| Crystal | Space group | Case | Method | Remark | Result |
|---|---|---|---|---|---|
| germanium | Fd-3m | Au substituting for Ge at the 90° Shockley partial, Burgers vector 1/6⟨112⟩, line along ⟨110⟩, glide plane (111), core structure: glide set, with the double-period reconstruction, one defect per 16.1 Å of line | r²SCAN | - | nearest-neighbour distance of Au in the bulk, charge state -1 2.45 Å; Löwdin charge of Au in the bulk, charge state -1 0.72 e |
| additional Au atom in F-doped silica glass (SiOF) with 7% F | - | charge +3 e, most stable site in each amorphous cell, cell-averaged | r²SCAN | this method missed its lab check; the glass is a bond-switching model; charge or spin leaves the guest in some cells; an electronic state is unsure | minimum interatomic distance to Au 2.04 Å |